Q: What does HSEsol give for cubic Y3HoN4 [Pm-3m]?
A: The total magnetic moment per atom is 0.50 Bohr magnetons per atom.

Task: estimate the DFT-PBEsol result for a (001)-oriented orthorhombic CrFe2 surface [Fmmm] (11.8-Å-thick slab) (remark: not the ground state).
Answer: total magnetic moment per atom 1.25 Bohr magnetons per atom

Q: What does DFT-PBE give for a (110)-oriented tetragonal MoFePt2 surface [P4/mmm] (7.7-Å-thick slab)?
A: The total magnetic moment per atom is 0.81 Bohr magnetons per atom.

Q: What does RPBE give for monoclinic PdIr3Co6 [Pm]?
A: The total magnetic moment per atom is 1.15 Bohr magnetons per atom.

Task: estimate the HSE03 result for Mn2ZnS3 [Immm] (remark: not the ground state).
Answer: total magnetic moment per atom 1.67 Bohr magnetons per atom

Task: estimate the DFT-PBE result for a 2D sheet of CrMn2O6.
Answer: total magnetic moment per atom 0.89 Bohr magnetons per atom

Q: What does vdW-DF-cx give for a (110)-oriented cubic Cr3Si surface [Fm-3m] (8.0-Å-thick slab) (remark: doubtful)?
A: The total magnetic moment per atom is 0.37 Bohr magnetons per atom.

Task: estimate the LAK result for a sheet of MgFeClBr3.
Answer: total magnetic moment per atom 0.67 Bohr magnetons per atom